Simulation summary

formula, space group, case, theory, result
LiScIrH₆, "F4̄3m, no. 216", -, DFT (r2SCAN), V/N 8.2 Å³/atom
As₂O₂S, "Pc, no. 7", "gap: HSE06, wavelength: 193, period: 100, width: 30, height: 150", "Meep, on r2SCAN+rVV10 with the gap of HSE06", extinction ratio of the wire grid at 193 nm 34.6 dB; wire-grid polarizer transmittance at 193 nm 28 %
Mg₂TeS, "Pna2₁, no. 33", -, r2SCAN+rVV10, shear modulus of elasticity 16 GPa; Young's modulus (Y) 43 GPa
YIrH₆, "P3₂21, no. 154", -, DFT (r2SCAN), V/N 8.4 Å³/atom
CuAuO₂, "P2₁/c, no. 14", -, r2SCAN+U, compression modulus 75 GPa
MoO₃, "Cc, no. 9", -, r2SCAN+U, compression modulus 33 GPa
CaCoTi₂O₆, "P4₂/nmc, no. 137", -, hybrid DFT (HSE06), V/N 10.4 Å³/atom
Ca₂AuBi, "P2₁/m, no. 11", -, DFT (r2SCAN), calculated band gap 0.74 eV